Simulation summary

Task: estimate the HSE06+SOC result for hole transport in tetragonal AlGaAg2S4 (I-4, tetragonal).
Answer: (PF/τ)_max (300 K) 29 ×10¹⁰ W/(m K² s), (PF/τ)_max (600 K) 44 ×10¹⁰ W/(m K² s) and (PF/τ)_max (900 K) 48 ×10¹⁰ W/(m K² s)

Task: estimate the r²SCAN+SOC result for hole transport in cubic strontium yttrium oxide (Fd-3m, cubic).
Answer: (PF/τ)_max (300 K) 35 ×10¹⁰ W/(m K² s), (PF/τ)_max (600 K) 49 ×10¹⁰ W/(m K² s) and (PF/τ)_max (900 K) 50 ×10¹⁰ W/(m K² s)

Task: estimate the r²SCAN+SOC result for electrons in Sr2AuN (Cmcm) (remark: The undoped crystal's own electrons and holes change the coefficient by 10 μV/K or more up to 10²⁰ per cm³ at 300 K, up to 10²⁰ at 600 K and up to 10²⁰ at 900 K, and the second set's often at heavier doping and lower temperature too. Those values hang on the gap, and on giving electrons and holes the same relaxation time. r2SCAN can close a real gap. HSE06 gives these bands a gap of 0.05 eV).
Answer: (PF/τ)_max (300 K) 21 ×10¹⁰ W/(m K² s), (PF/τ)_max (600 K) 21 ×10¹⁰ W/(m K² s) and (PF/τ)_max (900 K) 21 ×10¹⁰ W/(m K² s)

Q: What does r²SCAN+SOC give for hole transport in orthorhombic K2P3 (Fmmm, orthorhombic) (remark: The undoped crystal's own electrons and holes change the coefficient by 10 μV/K or more up to 10¹⁸ per cm³ at 900 K, and the second set's often at heavier doping and lower temperature too. Those values hang on the gap, and on giving electrons and holes the same relaxation time. r2SCAN usually makes a gap too narrow. HSE06 gives these bands a gap of 1.28 eV)?
A: The (PF/τ)_max (300 K) is 4.4 ×10¹⁰ W/(m K² s), the (PF/τ)_max (600 K) is 11 ×10¹⁰ W/(m K² s) and the (PF/τ)_max (900 K) is 17 ×10¹⁰ W/(m K² s).

Q: What does r²SCAN+SOC give for electrons in As2Se2S (R3m) (remark: The undoped crystal's own electrons and holes change the coefficient by 10 μV/K or more up to 10¹⁹ per cm³ at 900 K, and the second set's often at heavier doping and lower temperature too. Those values hang on the gap, and on giving electrons and holes the same relaxation time. r2SCAN usually makes a gap too narrow. HSE06 gives these bands a gap of 0.97 eV)?
A: The maximum PF/τ at 300 K with a Seebeck coefficient of at least 100 μV/K in magnitude is 11 ×10¹⁰ W/(m K² s).

Q: What does r²SCAN+SOC give for hole transport in orthorhombic dilead oxycarbonate (P2_12_12_1, orthorhombic)?
A: The (PF/τ)_max (300 K) is 5.9 ×10¹⁰ W/(m K² s), the (PF/τ)_max (600 K) is 9.7 ×10¹⁰ W/(m K² s) and the (PF/τ)_max (900 K) is 11 ×10¹⁰ W/(m K² s).

Q: What does HSE06+SOC give for CB electrons in soddyite (U2SiO8·2H2O) (remark: The electrons are so heavy that they may hop rather than move in bands, which the calculation assumes)?
A: The (PF/τ)_max (300 K) is 5.0 ×10¹⁰ W/(m K² s), the (PF/τ)_max (600 K) is 5.6 ×10¹⁰ W/(m K² s) and the (PF/τ)_max (900 K) is 4.8 ×10¹⁰ W/(m K² s).

Q: What does HSE06+SOC give for CB electrons in beta-gallium oxyhydroxide (Pmn2_1, orthorhombic)?
A: The (PF/τ)_max (300 K) is 2.4 ×10¹⁰ W/(m K² s), the (PF/τ)_max (600 K) is 6.5 ×10¹⁰ W/(m K² s) and the (PF/τ)_max (900 K) is 12 ×10¹⁰ W/(m K² s).